First-principles data

wurtzite aluminum nitride (P63mc, No. 186), calcium-gallium pair (Ca_Al–Ga_Al), charge +1, spin 1, about C1 symmetry, nucleus: Al with 4 N at 1.85 to 1.90 Å, 1.9 Å from the atom with the most spin | r2SCAN on HSE06 geometries (remark: the isotropic part lacks core polarization) | isotropic ²⁷Al hyperfine coupling a -13.4 MHz | axial ²⁷Al hyperfine coupling b (A∥ = a + 2b) 0.29 MHz